Computed values

alpha-quartz SiO₂, C–Ga defect pair (C_Si–Ga_Si), minimum-energy configuration at every charge state by DD-r2SCAN (remark: not checked against measurements) → relaxation volume at charge -1, Fermi level at the top of the valence band -17.3 Å³, relaxation volume at charge -1, Fermi level at the bottom of the conduction band -38.0 Å³, dE_f/dε_∥ ((001) biaxial strain, tension positive, charge state -1, E_F = E_VBM) 59 meV/%, lowest slope of formation energy vs. tensile strain among defect orientations, uniaxial stress along [100], charge -1, Fermi level at the valence band maximum -13 meV/%, formation energy change per unit tensile strain under [100] uniaxial stress, highest value over orientations, q = -1, E_F at the valence band maximum 60 meV/%
GaInZnO₄ (space group R3m), Co incorporated on the In sublattice (Co_In) by DD-RSH-CAM (remark: this charge state isn't settled) → shortest Co–O bond length, q = +4 1.86 Å, off-center displacement of Co (charge state +4) 0.29 Å, shortest Co–O bond length, q = +1 1.92 Å, off-center displacement of Co (charge state +1) 0.24 Å, shortest Co–O bond length, q = 0 2.05 Å, off-center displacement of Co (charge state 0) 0.01 Å
c-BN, Be–Be defect pair (Be_B–Be_B), minimum-energy configuration at every charge state by DD-r2SCAN (remark: the pair may not be bound; not checked against measurements) → relaxation volume at charge -2, Fermi level at the top of the valence band 5.8 Å³, relaxation volume at charge -2, Fermi level at the bottom of the conduction band 4.6 Å³, lowest (most negative or least positive) strain derivative of the formation energy among defect orientations, (001) biaxial tension, charge state -2, Fermi level at the valence band maximum -243 meV/%, largest (most positive) strain derivative of the formation energy among defect orientations, (001) biaxial tension, charge state -2, Fermi level at the valence band maximum -219 meV/%, lowest slope of formation energy vs. tensile strain among defect orientations, uniaxial stress along [110], charge -2, Fermi level at the valence band maximum -123 meV/%, formation energy change per unit tensile strain under [110] uniaxial stress, highest value over orientations, q = -2, E_F at the valence band maximum -103 meV/%
TaN (space group P6̄2m), Iᵢ migration, in its equilibrium configuration I kicks out a host N atom and occupies its site by r²SCAN (remark: not checked against measurements; the small cell strains the interstitial, raising its energy; the small cell strains the saddle, raising its energy; a lower path may have been missed) → diffusion barrier along [001] without ZPE correction 3.96 eV, ZPE-corrected diffusion barrier along [001] 3.94 eV
loss of one I atom from adsorbed CoI₂ to the Co/Si-terminated CoSi₂(110) surface, leaving CoI* and I* by harmonic transition-state theory on rev-vdW-DF2 (remark: this method missed its lab check on barriers; DFT didn't follow the whole path) → base-10 logarithm of the forward reaction rate constant in s⁻¹ at 200 °C 12.0, base-10 logarithm of the forward reaction rate constant in s⁻¹ at 300 °C 12.2, base-10 logarithm of the forward reaction rate constant in s⁻¹ at 400 °C 12.3, log10 of the reverse rate constant in s⁻¹ at 300 °C, per site at unit coverages 3.0
BiSbTe₃ (space group P2/m), Mg incorporated on the Bi sublattice (Mg_Bi), chemically ordered alloy by HSE06 (remark: this method missed its lab check) → max. stable charge state q 0.00 e, lowest charge state that is stable -1 e
hydroxylated hexagonal La₂O₃(0001) (10.0 OH nm⁻²), reaction O-H* + O-Zr(NEtMe)3* → (O)2Zr(NEtMe)2* + HNEtMe (later ligand exchange; following O-H* + Zr(NEtMe)4 → O-Zr(NEtMe)3* + HNEtMe; the grafted Zr is bonded to one O and one OH of the surface), in-plane supercell area 1.20 nm² by transition-state theory on HSE06-D3(BJ)//r2SCAN+rVV10 (remark: r2SCAN+rVV10 missed its lab check on barriers) → decadic logarithm of the kinetic constant for passing over the barrier, k in s⁻¹, at 100 °C 10.5, decadic logarithm of the kinetic constant for passing over the barrier, k in s⁻¹, at 200 °C 11.0, decadic logarithm of the kinetic constant for passing over the barrier, k in s⁻¹, at 300 °C 11.3, decadic logarithm of the kinetic constant for passing over the barrier, k in s⁻¹, at 400 °C 11.5
wurtzite AlN (space group P6₃mc), Ge–O defect pair (Ge_Al–O_N), charge state 0, Cs symmetry by HSE06 at r2SCAN's lattice → average distance between the defect O atom and 3 neighboring Al atoms 1.802 Å
sapphire (Al₂O₃), C–Si defect pair (C_Al–Si_Al), minimum-energy configuration at every charge state by HSE06 (remark: the supercell may bias an open shell's anisotropy; not checked against measurements) → variation in defect formation energy with Fermi level at the top of the valence band, charge state +1, isotropic volume change of -1.5% -104 meV, variation in defect formation energy with Fermi level at the top of the valence band, charge state +1, isotropic volume change of +1.5% 94 meV, formation enthalpy change of the defect in charge state +1 with -2% equibiaxial strain in the (001) plane, Fermi energy at the valence-band edge -514 meV, ΔE_f (q = +1, E_F = E_VBM) at -1% strain under uniaxial stress along [100] -86 meV, ΔE_f (q = +1, E_F = E_VBM) at +1% strain under uniaxial stress along [100] 118 meV
the reaction Co(CH2CHCH2)(CO)3* → Co(CO)3* + CH2CHCH2* on Co/Si-terminated CoSi(100) precovered with 2.6 N(CH3)2 per nm², 1.56 nm² cell by harmonic transition-state theory on RPBE//rev-vdW-DF2 (remark: the path may rise further; only an estimate, as no saddle converged; may be too fast, as any rise to the separated fragments isn't counted; further bonds break past the saddle) → base-10 logarithm of the reaction probability per incident gas molecule at 300 °C, if not blocked by the layer -14.9
GaN(101̄0) surface with every topmost Ga capped by one NH₂ and every topmost N by one H, C atom (in C5H7O2, which has no bond to the surface; bonded to O and 2 C; one of 2 alike) of reacted acetylacetone (enol) (split into C5H7O2 (with no bond to the surface) and H (on N)), θ = 1.01 nm⁻² by r2SCAN ΔSCF on r2SCAN+rVV10 geometries (remark: not checked against measurements; other products may be lower) → C 1s binding energy shift referenced to the C bonded to O and 2 C in gas-phase Hacac, C-O bond length 1.25 Å, C-C bond lengths 1.43 to 1.50 Å -2.07 eV, initial-state part of the C 1s shift (relative to C bonded to O and 2 C in gaseous Hacac, C-O 1.25 Å, C-C 1.43 to 1.50 Å) -0.75 eV, final-state (screening) part of the C 1s shift (relative to C bonded to O and 2 C in gaseous Hacac, C-O 1.25 Å, C-C 1.43 to 1.50 Å) -1.32 eV
4H-SiC (space group P6₃mc) with 1.56% of the C atoms replaced by Be (7.6×10²⁰ cm⁻³), ordered neutral k-site dopants, 4 Si neighbors, undoped-host lattice (r2SCAN), site sym. 3m, w/o SOC by HSE06 on r2SCAN geometries (remark: not checked against measurements; another form is close in energy, and other methods may prefer it; the valence band edge is ill-defined) → doping-induced shift of the lowest level of the split valence band edge (majority spin) -0.136 eV, spectral weight carried by the lowest level split from the top of the valence band, for majority spin 71 %, ΔE_VBM (doped − undoped, 2nd-lowest sublevel, maj. spin) 0.622 eV, spectral weight of the 2nd-lowest sublevel of the split VB edge for majority spin 26 %